{"compound": "rhombohedral KBiTe2(10-14) slab", "space_group": "R-3m", "method": "r2SCAN+rVV10", "ionization energy [eV]": 4.84}
{"compound": "C15 CaAl2", "space_group": "Fd-3m", "system": "(100) surface", "method": "r²SCAN", "work function [eV]": 3.29}
{"compound": "triclinic Li7W5O16", "space_group": "P1", "method": "r2SCAN+U+rVV10", "bulk modulus [GPa]": 99}
{"compound": "cubic V3In2C", "space_group": "P4_132", "method": "r²SCAN", "volume [Å³/atom]": 14.1}
{"compound": "monoclinic Ag2SnF7", "space_group": "C2/c", "method": "the RPA on formation and cohesion (on r2SCAN's orbitals)", "remark": "from white Sn", "formation energy by the RPA [eV per atom]": -1.84}
{"compound": "tetragonal ordered MgTe0.8Se0.2", "space_group": "I4/mmm", "method": "diffusion Monte Carlo on cohesion (with LDA's fixed nodes, against r2SCAN)", "correction by diffusion Monte Carlo to the cohesive energy [eV per atom]": 0.02}
{"compound": "Ba2Ca2P2O", "space_group": "I4/mmm", "method": "diffusion Monte Carlo on cohesion (with LDA's fixed nodes)", "cohesive energy by diffusion Monte Carlo [eV per atom]": 4.20}
{"compound": "monoclinic CaLaMgTaO6", "space_group": "P2_1", "method": "r²SCAN", "volume [Å³/atom]": 12.3}